DFT results

compound; space group; theory; volume [Å³/atom]
Nb5W4Cr; P4/mmm; PBEsol; 16.1